First-principles data

Q: What does vdW-DF-cx give for intermetallic RhNiCuZn (F-43m)?
A: The electronic density of states near the Fermi level (within about 0.2 eV) is 1.352 states/eV per atom and the mean Fermi velocity ⟨v_F⟩ is 2.137 10⁵ m/s.

Q: What does r2SCAN+rVV10 give for the (1 0 0) face of Mg4NiO5 (magnesium nickel oxide) (C2/m) (17.1 Å film) (remark: doubtful: it includes the strain energy of another functional's geometry)?
A: The E_surf is 3.62 J/m2.

Task: estimate the AM05 result for the point defect Hf_{Al} in β-nickel monoaluminide (12.5% Hf).
Answer: electronic density of states near the Fermi level (within about 0.4 eV) 0.492 states/eV per atom

Q: What does WC give for the (100) surface of GaAlAsSb (Pmm2) (10.5 Å film)?
A: The E_vac − E_CBM is 4.11 eV.

Task: estimate the r2SCAN result for the point defect Hg_{In} in cubic indium(III) arsenide (F-43m) (1 in 16) (remark: doubtful).
Answer: substitutional energy 1.48 eV

Task: estimate the mBEEF result for the point defect Ba_{Sr} (4-fold site) in intermetallic Sr3Mg2 (P4/mbm) (1 in 18) (remark: doubtful: it includes the strain energy of another functional's geometry).
Answer: substitutional energy 0.02 eV

Task: estimate the r2SCAN+SOC result for the (11-20) face of YSeF (yttrium fluoroselenide) (P6_3/mmc) (3.9 Å film).
Answer: E_surf 0.38 J/m2

Task: estimate the r2SCAN0 result for CoAsP (P2_1/c).
Answer: calculated band gap 1.44 eV